[rev-vdW-DF2] PbCd4SeTe4 (space group I4/mmm): calculated band-gap energy = 0.0 eV
[PET-OMat-S (machine-learned potential)] GaAl3BAs5 (space group R3m), -0.75% biaxial strain in the (0001) plane: energy relative to the unstrained structure = 1.209 meV atom⁻¹, average of the two in-plane principal stresses (tension taken as positive) = -1.199 GPa
[Stillinger-Weber (force field)] Zn₄SSeTe₂ (space group Amm2) (remark: without LO-TO splitting): ω_max(Γ) = 416 1/cm
[BEEF-vdW] Mg2NbAg3 (space group P4/mmm), on the lattice of Mg2NbPd3: electronic DOS in a window of about ±0.2 eV centered on the Fermi energy = 0.460 states/eV per atom
[vdW-DF] Cu₂GeS₃ (space group Imm2): electronic DOS in a window of about ±0.2 eV centered on the Fermi energy = 0.071 states/eV per atom
[r²SCAN+D3(BJ)] 1T-TaSe₂, ε_[112̄0] = +1.6%, uniaxial: electronic DOS in a window of about ±0.2 eV centered on the Fermi energy = 0.538 states/eV per atom, avg. Fermi velocity vF = 5.088 10⁵ m/s, energy relative to the unstrained structure = 2.401 meV atom⁻¹, uniaxial normal stress (compression negative) = 2.024 GPa
[MACE-MPA-0 (machine-learned potential)] TaMoW₆ (space group P4/mmm): isotropic shear modulus μ (Hill approximation) = 137.6 GPa, Hill-averaged Young's modulus = 364.8 GPa, C11 = 523.2 GPa, C12 = 288.2 GPa, C13 = 238.1 GPa, C33 = 574.0 GPa
[r²SCAN+rVV10] B2 IrAl (space group Pm3̄m), biaxially strained by +1.5% in the (110) plane (remark: doubtful): avg. Fermi velocity vF = 3.620 10⁵ m/s
[PBEsol+D3] Te (space group P3₁21), ε_[0001] = +0.5%, uniaxial (remark: doubtful: it relaxed to a cell whose proportions differ from the given one's by over 8%): lowest optical-branch frequency at the BZ center (negative for an imaginary mode) = 81.85 1/cm
[HSE06] B₃AlN₂As₂ (space group Cm): average electron effective mass = 0.53 mₑ
[HSE06] Al₂SSe₂ (space group Imm2), constrained to the Ga₂SSe₂ lattice: calculated band-gap energy = 3.3 eV
[r²SCAN] NbCo₃Si₄ (space group R3): electronic DOS in a window of about ±0.2 eV centered on the Fermi energy = 0.805 states/eV per atom
[PET-OMat-S+D3(BJ) (machine-learned potential)] MgAs2 (space group I4122), +5.4% shear strain between [110] and [001]: average lattice thermal conductivity at room temperature = 3.102 W m⁻¹ K⁻¹, lattice thermal conductivity perpendicular to the c axis at room temperature = 2.574 W m⁻¹ K⁻¹, lattice thermal conductivity κL along c at room temperature = 4.157 W m⁻¹ K⁻¹, average κL at room temperature (isotopically pure) = 3.119 W m⁻¹ K⁻¹
[PET-MAD-S 1.6 (machine-learned potential)] Ba₂Cd₂In (space group Immm): isotropic shear modulus μ (Hill approximation) = 13.41 GPa, Hill-averaged Young's modulus = 34.45 GPa, νH = 0.285, polycrystalline P-wave velocity = 2.760 km/s, transverse sound velocity vt of the polycrystalline aggregate = 1.514 km/s, Debye temperature ΘD from the average sound velocity = 153.8 K
[PBEsol] AgTaO₃ (space group C2/m), biaxially strained by +1.6% in the (010) plane (remark: without LO-TO splitting): ω_max(Γ) = 901 1/cm
[LDA] Cd2Ge2PSbAs2 (space group C2) (remark: doubtful: it includes the strain energy of another functional's geometry): formation energy = 0.0 eV atom⁻¹